First-principles data

crystal & symmetry & case & method & remark & result \\
\hline
GaAs & P6_3mc & slip by 1/3[-12-10] on the (10-10) plane, interplanar spacing 2.31 Å at the slip plane & LDA on r2SCAN geometries & not checked against measurements & unstable stacking fault energy (relaxed only along the normal) 1184 mJ/m² \\
amorphous In-Zn oxide (In:Zn = 1:1) & - & O atom (bonded to 1 In and 3 Zn; 2.80 Å from the defect) at interstitial H (charge -1; as a hydroxyl; nearest metals Zn at 2.3 Å, In at 2.5 Å, In at 2.6 Å, In at 2.8 Å and In at 2.8 Å) & LAK on r2SCAN geometries & such values missed their lab check; a learned potential made the glass; metals trap two of the electrons, and in HSE06 such forms are almost never as stable as charge +1; includes a lasting rearrangement of the glass & quadrupole coupling C_Q of ¹⁷O 2.03 MHz \\